{"compound": "the reaction cyclo[CH2CH2CH2CH2CH2]* → cyclo[CH2CH2CH2CH2CH]* + H* on Ru(10-11)", "method": "harmonic transition-state theory on RPBE//rev-vdW-DF2", "remark": "the reactant is unbound in this method, so this means little", "log10(k1/s⁻¹), forward step, T = 200 °C": 5.7, "log10(k1/s⁻¹), forward step, T = 300 °C": 6.8, "log10(k1/s⁻¹), forward step, T = 400 °C": 7.6}
{"compound": "gaseous BCl2(OMe)", "system": "name: dichloro(methoxy)borane", "method": "ωB97M-V//ωB97X-D3(BJ)", "remark": "not checked against measurements", "vertical ionisation energy (VIE) [eV]": 11.47, "adiabatic ionization energy (AIE) [eV]": 10.96}
{"compound": "gallium dangling bond back-bonded to three nitrogen atoms near the interface of SiO2 on polar GaN faces", "system": "0.7 Å into the GaN from interface 1, the Ga face, (0001), of GaN against SiO2, total charge 0, reaction: Ga• + H2 → Ga-H + H", "method": "r2SCAN+rVV10 + transition-state theory with a kT/h prefactor", "remark": "one path at one site in one model; the released atom ends up bonded, not free; not checked against measurements", "log10 of the backward rate constant in s⁻¹, including ZPE correction, at 125 °C": 6.9, "log10 of the backward rate constant in s⁻¹, including ZPE correction, at 400 °C": 9.6}
{"compound": "gaseous SiH(NMe2)⁻", "system": "doublet, anion of: (dimethylamido)hydridosilicon", "method": "ωB97X-D3(BJ)", "remark": "more diffuse functions might bind the anion more; the ion is at best metastable", "Si–H distance (center to ligand) [Å]": 1.544, "d(Si–N) [Å]": 1.806, "angle between the Si–H and Si–N bonds [degrees]": 94}
{"compound": "amorphous Si2N2O surface terminated with 1.7 NH2, 3.4 OH and 3.4 NH groups per nm²", "system": "tricarbonyl(trimethylenemethane)ruthenium adsorbed on a full inhibitor layer of (dimethylamino)trimethylsilane (bound by SiMe3(NMe2) + H* → SiC3H9* + C2H7N; 2.5 per nm²), less one molecule per cell,, 1.18 nm² cell", "method": "r2SCAN+rVV10", "remark": "one patch of a glass that a learned potential made; the slab has a lower form", "shortest adsorbate–surface O–H distance (O of the adsorbate, H of the surface) [Å]": 2.46, "precursor Ru height above the top non-hydrogen atom of the undisturbed layer [Å]": 0.8, "net Bader charge of the adsorbed molecule [e]": -0.03}
{"compound": "product complex (PC) for the silylation Al(CH3)2Cl(g) + Si2H6(g) → Al(SiH3)(CH3)2(g) + SiH3Cl(g)", "system": "singlet", "method": "PBE0-D3(BJ)//ωB97X-D3(BJ)", "remark": "not checked against measurements", "H − H(separated reactants) at 298 K [kJ mol⁻¹]": 50.7}
{"compound": "m-phase HfO2(001) on an amorphous SiO2 layer", "system": "Hf atom (bonded to 7 O at 2.00 to 2.22 Å; 2.6 Å from the defect's centre; 1.5 Å into the monoclinic HfO2 from the interface) at interstitial H (charge +1; 0.4 Å into the amorphous SiO2 from the interface) in a stack", "method": "DFT-HSE06", "remark": "one small model of the interface", "q_IAO(Hf) in the ground state [e]": 1.57}
{"compound": "wet-etch step in which aqueous Cl⁻ breaks the W-O bond of the WO3 cluster model WO2(OH)-OWO2OH", "system": "3 further explicit waters, etchant at 1 mol/L, a path on which the metal first binds the new group", "method": "ωB97M-V/SMD//B3LYP-D4", "remark": "this method missed its lab check; includes the metal's uptake of water; the metal may hold too few waters; forms with a further bridge, which can be much lower, were left out", "electronic energy ΔE of the product complex referenced to the free reactants [kJ mol⁻¹]": -68.6}
{"compound": "clean molybdenum (110) versus OH-terminated amorphous SiO2 (4.1 OH/nm²)", "system": "initial uptake of MoOCl4 after the inhibitor butanal (100 Pa; a layer with a one-molecule gap in each cell wherever it stays), precursor at 10 Pa", "method": "transition-state theory on optB88-vdW//r2SCAN+rVV10 (no better than guessing on published processes)", "remark": "r2SCAN+rVV10 missed its lab check on sticking probabilities; first steps on ideal surfaces, not a film's selectivity; one patch of a glass that a learned potential made; the slab has a lower form; this approach missed its lab check on selectivity; uptake on Mo(110) is rough", "log10 of the Mo(110)/SiO2 uptake rate ratio at 250 °C": 0.4}
{"compound": "free-standing (110) film of 10 cation layers cut from zinc blende (F-43m) AlN", "system": "indexed on a 4.4 × 4.4 × 4.4 Å cell, 2×2 cell, with 5 H2O taken up on each face per 54 Å² cell", "method": "r2SCAN+rVV10", "remark": "not checked against measurements", "ECoN in cation layer 1 from the surface (mean of both sides)": 4.1, "ECoN in cation layer 2 from the surface (mean of both sides)": 4.0, "ECoN in cation layer 3 from the surface (mean of both sides)": 4.0, "ECoN in cation layer 4 from the surface (mean of both sides)": 4.0, "ECoN in cation layer 5 from the surface (mean of both sides)": 4.0}
{"compound": "clean amorphous Al2O3 surface", "system": "reaction Al* + TaCl5(g) → [1 Ta in Al's place, with 2 Cl adsorbed]* + AlCl3(g) at a top Al atom (originally bonded to 3 O), 1.11 nm² cell", "method": "RPBE//r2SCAN+rVV10", "remark": "not checked against measurements; one patch of a glass that a learned potential made", "conversion reaction energy [eV]": -1.47}
{"compound": "InGaZnO4", "space_group": "P2/m", "system": "Hf on In's site next to a vacancy of O, with its cations ordered, on the In site with 6 O neighbours at a mean 2.19 Å and the O site with 1 Ga + 3 In neighbours at a mean 2.15 Å, net spin 1 μB at charge +2 and 0 μB at charge +1, in a metastable form at charge +1", "method": "r2SCAN + one-dimensional multiphonon theory with HSE06 coupling", "remark": "one charge is never the lowest (negative U); the pair isn't bound at some charges; near or past the s-wave limit, so it only shows fast capture; such values missed their lab check badly, and real capture can be far faster", "direct multiphonon-emission cross section for conduction-band electron capture at 300 K, q = +2 [cm²]": 1.6e-13}
{"compound": "the gas-phase reaction ZnCl(NHEt) → ZnCl(NH2) + C2H4", "method": "r2SCAN-D4//PBE0-D3(BJ)", "remark": "not checked against measurements", "enthalpy of activation at 298 K (one step) [kJ mol⁻¹]": 248.5}
{"compound": "non-crystalline In-Zn oxide of metal composition In:Zn = 2:1", "system": "In atom (bonded to 6 O; 3.06 Å from the defect) at interstitial H (charge -1; as H on metal; nearest metals In at 1.9 Å, In at 1.9 Å, In at 3.0 Å, In at 3.1 Å and In at 3.4 Å)", "method": "HSE06 on r2SCAN geometries", "remark": "such values missed their lab check, which had only other elements; a learned potential made the glass; the structure isn't a minimum in HSE06; usually not the lowest form at this charge", "indium-115 quadrupolar coupling C_Q [MHz]": 350}
{"compound": "β-Ga2O3", "system": "niobium dopant on a gallium site, on the 4i site with 6 O neighbours at a mean 2.00 Å", "method": "G0W0@r2SCAN + r2SCAN relaxation energies", "remark": "a lower state may be missing; less sure for a partly filled d or f shell; the host's gap may be too narrow; not converged with the cell's size; not checked against measurements", "transition level ε(2+/+) measured from the VBM [eV]": 3.32}
{"compound": "Ru(0001) (bare) versus the hydroxylated monoclinic ZrO2(-111) surface (4.5 bridging OH groups per nm²)", "system": "initial uptake of bis(ethylcyclopentadienyl)ruthenium after the inhibitor trimethoxy(propyl)silane (100 Pa; a full layer wherever it stays), precursor at 10 Pa", "method": "transition-state theory on r2SCAN+rVV10 (no better than guessing on published processes)", "remark": "this method missed its lab check on sticking probabilities; first steps on ideal surfaces, not a film's selectivity; this approach missed its lab check on selectivity; uptake on Ru(0001) is rough; uptake on ZrO2 may be too low", "log10 of the Ru(0001)/ZrO2 uptake rate ratio at 150 °C": 38.9, "log10 of the Ru(0001)/ZrO2 uptake rate ratio at 250 °C": 31.5, "log10 of the Ru(0001)/ZrO2 uptake rate ratio at 350 °C": 26.5}
{"compound": "amorphous Si3N4 surface with 4.3 NH2 nm⁻² and 4.3 NH nm⁻²", "system": "reaction N-H* + HfCl4 → N-HfCl3* + HCl at a full inhibitor layer of CF3COOH (bound by CF3COOH + NH2* → C2O2F3* + NH3; 3.4 per nm²), less one molecule per cell,, 1.16 nm² cell, gas at 10 Pa", "method": "transition-state theory on optB88-vdW//r2SCAN+rVV10", "remark": "not checked against measurements; its edge-sharing tetrahedra may be unusually reactive; one patch of a glass that a learned potential made; the slab has a lower form; with estimated vibrations", "activation energy for reaction out of the adsorbed state from the Arrhenius equation at 250 °C [eV]": 0.90, "common logarithm of the forward reaction rate coefficient (per second, from the adsorbed state) at 250 °C": 4.4, "log10 of the backward rate constant (s⁻¹) at 250 °C": 11.1, "kB T² d ln k_des/dT for the gaseous product at 250 °C [eV]": 0.33, "log10(k_des/s⁻¹) of the gaseous product at 250 °C": 12.6, "log10 of the probability of reaction per gas-surface collision at 250 °C": -3.5}
{"compound": "Si28B6P4O75 glass (a borophosphosilicate with Si, B and P in the atomic proportions 14:3:2)", "system": "one Cl2 molecule", "method": "r2SCAN+rVV10", "remark": "not checked against measurements; the glass is a bond-switching model", "median lowest-site insertion energy E_ins (5 cells, free-gas reference, negative = bound) [eV]": -0.49, "dissolution energy at the most favorable site including zero-point energy (referenced to the free gas, negative for binding, median across 5 cells) [eV]": -0.46}
{"compound": "polar orthorhombic (Pca21) Hf0.5Zr0.5O2 with Te on 3.12% of the cation sites", "system": "stress-free, one quasi-random Zr16Hf15TeO64 cell, uniform polarization reversal with oxygen crossing the cation planes, through Pbcm", "method": "r2SCAN+rVV10", "average anion displacement during polarization switching, measured against the cations [Å]": 0.700, "effective anion charge averaged over the switching path [e]": -2.06}
{"compound": "AlMe2(OiPr) adsorbed on Si0.5Ge0.5(100), with OH on each dimer's Si and H on its Ge, on alternate sides of the row", "system": "coverage 0.82 per nm², intact", "method": "ωB97M-V//r2SCAN+rVV10", "remark": "not checked against measurements; one random arrangement of the alloy; counts from the monomer, though the vapour can be largely dimers; at best metastable, as a reacted form is lower in r2SCAN+rVV10", "adsorption energy, defined as E(adsorbate/surface) − E(surface) − E(free adsorbate) [eV]": -1.56}
{"compound": "reaction [Fe(H2O)6]²⁺ + NH2OH ⇌ [Fe(NH2OH)(H2O)5]²⁺ + H2O in aqueous solution", "system": "ligand, in any protonation state: hydroxylamine", "method": "PBE0-D3(BJ)/SMD//B3LYP-D4 with no outer waters", "remark": "the same calculation in ωB97M-V/SMD missed its lab check; the method's mean absolute error on like measurements is 8.8 log units", "log K for binding at 25 °C": 2.0}
{"compound": "the second transition state in the aqueous cleavage of the Si-N bond of Si(NH2)3-NHSiH3 (a cluster model of silicon nitride) by acetic acid", "system": "3 further explicit waters, etchant at 1 mol/L, associative path; at this point: 2 H transfers", "method": "B3LYP-D4/C-PCM", "Si–N(leaving group) distance [Å]": 1.795, "magnitude of the unstable-mode frequency [1/cm]": 529}
{"compound": "beryllium–scandium neutral-atom pair in isolation", "system": "lowest electronic state found, positive if the Sc end is positive", "method": "scalar-relativistic r2SCAN", "dipole moment at R = 0.3 Å [D]": 0.45, "dipole moment at R = 0.35 Å [D]": 0.30, "dipole moment at R = 0.4 Å [D]": 0.08, "dipole moment at R = 0.45 Å [D]": -0.22, "dipole moment at R = 0.5 Å [D]": -0.55, "dipole moment at R = 0.6 Å [D]": 2.73}
{"compound": "amorphous WO3 with 4.1 OH per nm² (a model of tungsten's native oxide)", "system": "reaction O-H* + HfCl4 → O-HfCl3* + HCl at a full inhibitor layer of acetic acid (bound by AcOH + OH* → C2H3O2* + H2O; 3.4 per nm²), less one molecule per cell,, 1.46 nm² cell", "method": "rev-vdW-DF2//r2SCAN+rVV10", "remark": "not checked against measurements; one patch of a glass that a learned potential made", "transition-state level, with the zero of energy at the separated reactants [eV]": -0.29, "change in transition-state energy due to the inhibitor (inhibited − uninhibited, most favorable site on each) [eV]": 0.31, "energy of the adsorbed products relative to the separated reactants [eV]": -0.34}
{"compound": "EtOH adsorbed on α-cristobalite SiO2(101) with 4.9 F per nm²", "system": "coverage 0.61 per nm², intact", "method": "RPBE-D3//r2SCAN+rVV10", "remark": "not checked against measurements", "adsorption energy, defined as E(adsorbate/surface) − E(surface) − E(free adsorbate) [eV]": -0.37}
{"compound": "bare RuAl(110)", "system": "surface Ru atom (bonded to 6 Al and 4 Ru, and to N of the adsorbate; 0.2 Å above the adsorbate-free surface's top heavy atom) beside intact adsorbed NF3, coverage 1.00 per nm²", "method": "RPBE ΔSCF on r2SCAN+rVV10 geometries", "remark": "its lab check passed, but had no case like this; at best metastable, as a reacted form is lower", "Ru 3d5/2 core-level shift with respect to the substrate line [eV]": 0.33}
{"compound": "non-crystalline In-Zn oxide of metal composition In:Zn = 5:1", "system": "In atom (neighbours O at 2.14, 2.17, 2.30 and 2.33 Å; nearest metal Zn at 2.86 Å; 2.98 Å from the defect) with the most spin in its sphere at an O vacancy (charge +1; the missing O was bonded to 3 In; nearest metals In at 2.3 Å, In at 2.4 Å, In at 2.8 Å, In at 3.0 Å and In at 3.2 Å)", "method": "DFT-r2SCAN", "remark": "not checked against measurements; a learned potential made the glass; it may ionize in a larger cell; this method's Ga and In couplings were 30 to 70% too small in two measured radicals; the isotropic part lacks core polarization; this form is never the stable one in HSE06", "¹¹⁵In isotropic hyperfine coupling constant [MHz]": 4020, "A_min(¹¹⁵In) (hyperfine principal value of smallest magnitude) [MHz]": 3960, "principal hyperfine parameter Aii of ¹¹⁵In (second largest in magnitude) [MHz]": 3962, "principal hyperfine parameter Aii of ¹¹⁵In (largest in magnitude) [MHz]": 4137}
{"compound": "Lu-doped wurtzite AlN with Lu on 16.7% of cation sites", "system": "(0001) film at +3% biaxial strain, one quasi-random Al40Lu8N48 cell, single domain", "method": "DFT-r2SCAN", "remark": "the same calculation in r2SCAN+rVV10 missed its lab check", "d33,f (clamped film, out-of-plane) [pm/V]": 10.88}
{"compound": "bare Cu(111)", "system": "reaction EtOH → OEt* + H* (by O-H scission; EtOH = ethanol), 0.88 nm² cell, gas at 10 Pa", "method": "transition-state theory on rev-vdW-DF2//r2SCAN+rVV10", "remark": "this method missed its lab check on sticking probabilities; assumes that the H is carried off", "base-10 logarithm of the per-site net rate in s⁻¹ at 150 °C, assuming no competing reactions": -5.8, "base-10 logarithm of the per-site net rate in s⁻¹ at 250 °C, assuming no competing reactions": -4.4, "base-10 logarithm of the per-site net rate in s⁻¹ at 350 °C, assuming no competing reactions": -3.5, "base-10 logarithm of the per-site net rate in s⁻¹ at 450 °C, assuming no competing reactions": -2.8}
{"compound": "cleavage of hydrogen from surface-bound CH2C(CH2)NH, with CH2C(CH2)N and H both staying adsorbed, on θ-CuAl2(001) terminated by aluminum", "method": "rev-vdW-DF2", "remark": "this method missed its lab check; the surface itself rearranges", "forward activation barrier from the adsorbed reactant [eV]": 1.47}
{"compound": "gaseous NbO(OMe)", "system": "name: methoxooxoniobium", "method": "ωB97M-V//ωB97X-D3(BJ)", "remark": "a ground state's spin is unsure", "Nb 4d character of the excess-electron orbital in the relaxed anion [%]": 51, "Nb 5s character of the excess-electron orbital in the relaxed anion [%]": 29, "O 2p character of the excess-electron orbital in the relaxed anion [%]": 6, "added-electron orbital character not attributable to occupied free-atom shells (geometry-optimized anion) [%]": 14, "RMS orbital radius of the additional electron in the relaxed negative ion [Å]": 1.9}
{"compound": "monoclinic HfO2", "system": "complex of a fluorine dopant on an oxygen site and an oxygen vacancy, in its lowest form at each charge", "method": "DFT-HSE06", "remark": "the supercell may bias an open shell's anisotropy; not checked against measurements", "ε(0/-1) − E_VBM at ΔV/V = -1.5% (hydrostatic) [eV]": 5.412, "ε(0/-1) − E_VBM at ΔV/V = +1.5% (hydrostatic) [eV]": 5.362, "CTL (0/-1) referenced to the valence band edge, -2% in-plane biaxial strain on (001) [eV]": 5.571, "CTL (0/-1) referenced to the valence band edge, +2% in-plane biaxial strain on (001) [eV]": 5.252, "ε(0/-1) − E_VBM under [100] uniaxial stress at -1% strain [eV]": 5.425, "ε(0/-1) − E_VBM under [100] uniaxial stress at +1% strain [eV]": 5.331}